Computed values

Calculations on an F atom (in CF2; bonded to C; one of 2 alike) of reacted CF2 (turned into CHF2O (with OH from the slab, on Si)) on α-quartz SiO₂(0001) with a geminal silanol density of 9.7 nm⁻² (coverage 0.70 × 10¹⁴ cm⁻²) with HSE06 ΔSCF on r2SCAN+rVV10 geometries (remark: not checked against measurements; other products may be lower) yield a core-level F 1s binding-energy shift (relative to F bonded to C in gaseous CF2) of -3.07 eV.

Calculations on an F atom (in C2F3O2; bonded to C; one of 3 alike) of the adsorbed product of the step OH* + CF3COOH → O2CCF3* + H2O on hydroxylated monoclinic HfO2(-111), with 2.3 terminal OH and 2.3 bridging OH per nm² (coverage 0.76 per nm²) with r2SCAN ΔSCF on r2SCAN+rVV10 geometries (remark: not checked against measurements; the product may have lower forms) yield a core-level F 1s binding-energy shift (relative to F bonded to C in gaseous CF3COOH) of -1.12 eV, an initial-state part of the F 1s shift (relative to F bonded to C in gaseous CF3COOH) of -0.25 eV and a final-state (screening) part of the F 1s shift (relative to F bonded to C in gaseous CF3COOH) of -0.87 eV.

Calculations on an F atom (bonded to Si; accepting 2 H bonds from O; one of 4 alike) of intact adsorbed SiF4 on hydroxylated α-Al₂O₃ (0001) facet with bridge-bonded OH at a surface concentration of 15.3/nm² (coverage 0.73 × 10¹⁴ cm⁻²) with HSE06 ΔSCF on r2SCAN+rVV10 geometries (remark: not checked against measurements; a bond of the surface opens) yield a core-level F 1s binding-energy shift (relative to F bonded to Si in gaseous SiF4) of -4.47 eV.

Calculations on an F atom (bonded to B; one of 2 alike) of intact adsorbed BF3 on Ru(0001), with a quarter layer of O in hcp hollows (2×2) (coverage 0.99 per nm²) with r2SCAN ΔSCF on r2SCAN+rVV10 geometries (remark: not checked against measurements) yield a core-level F 1s binding-energy shift (relative to F bonded to B in gaseous BF3, after adding the adsorbate-free surface's work function) of -4.34 eV, an initial-state part of the F 1s shift (relative to F bonded to B in gaseous BF3, after adding the adsorbate-free surface's work function) of -1.93 eV and a final-state (screening) part of the F 1s shift (relative to F bonded to B in gaseous BF3, after adding the adsorbate-free surface's work function) of -2.41 eV.

With HSE06 ΔSCF on r2SCAN geometries, we obtain for the F_O–Fᵢ complex in monoclinic ZrO₂ (charge 0, on the O site with 3 Zr at 2.05 to 2.16 Å, atom: F with 1 F at 2.24 Å, 3 Zr at 2.27 to 2.44 Å and 7 O at 2.39 to 2.87 Å, part of the defect) (remark: such values missed their lab check, which had only other elements) a core-level F 1s binding-energy shift (relative to F on O's site at charge +1) of -1.68 eV.

With r2SCAN ΔSCF on r2SCAN+rVV10 geometries, we obtain for an F atom (bonded to 2 Si of the surface) of reacted NF3 (split into N (on Si) and 3 × F (on Si)) on Si(100)-2×1 surface saturated with H–Si–Si–OH dimers, all oriented the same way within a row (coverage 0.85 × 10¹⁴ cm⁻²) (remark: not checked against measurements; other products may be lower) a core-level F 1s binding-energy shift (relative to F bonded to N in gaseous NF3) of -2.96 eV, an initial-state part of the F 1s shift (relative to F bonded to N in gaseous NF3) of -0.30 eV and a final-state (screening) part of the F 1s shift (relative to F bonded to N in gaseous NF3) of -2.66 eV.

With r2SCAN ΔSCF on r2SCAN+rVV10 geometries, we obtain for an F atom (bonded to C; F-C 1.39 Å) of intact adsorbed hexafluorobutadiene on bare a-InGaZnO₄ (coverage 0.86 × 10¹⁴ cm⁻²) (remark: not checked against measurements; one small patch, and a learned potential made the glass; a bond of the surface opens) a core-level F 1s binding-energy shift (relative to F bonded to C in gaseous C4F6, 1.35 Å from its heavy neighbour) of -2.26 eV, an initial-state part of the F 1s shift (relative to F bonded to C in gaseous C4F6, 1.35 Å from its heavy neighbour) of -0.79 eV and a final-state (screening) part of the F 1s shift (relative to F bonded to C in gaseous C4F6, 1.35 Å from its heavy neighbour) of -1.47 eV.

Calculations on an F atom (bonded to Al and Ru of the surface; one of 3 alike) of reacted hexafluorobutadiene (split into 3 × F (on Al and Ru) and C4F3 (on Al and Ru)) on clean RuAl(110) surface (coverage 1.00 × 10¹⁴ cm⁻²) with PBEsol ΔSCF on r2SCAN+rVV10 geometries (remark: not checked against measurements; other products may be lower) yield a core-level F 1s binding-energy shift (relative to F bonded to C in gaseous C4F6, 1.35 Å from its heavy neighbour, after adding the adsorbate-free surface's work function) of -4.64 eV.